PBEsol gives InAlPSb in P-4m2 an incompressibility of 60 GPa.
r2SCAN predicts that CoNi₂Al₃ in P4/mmm (on the lattice of CoNi2Ga3) (remark: doubtful: two programs disagree under PBEsol) has an incompressibility of 169 GPa.
LDA+U gives TlUF6 in R-3 (remark: doubtful) an incompressibility of 28 GPa.
PET-OMat-S (machine-learned potential) gives Pt₂ZnGe₂ in P-3m1 an incompressibility of 123 GPa.
MACE-MPA-0+D3(BJ) (machine-learned potential) predicts that AlAu₃O₆ in P-1 has an incompressibility of 117 GPa.
GFN1-xTB (tight binding) gives Nb₈Au in I4/mmm an incompressibility of 112 GPa.
LDA gives TiOF₂ in Cmmm (on the lattice of NbOF2) an incompressibility of 80 GPa.
MACE-MPA-0 (machine-learned potential) predicts that CoIr₄Fe₃ in I4/mmm has an incompressibility of 221 GPa.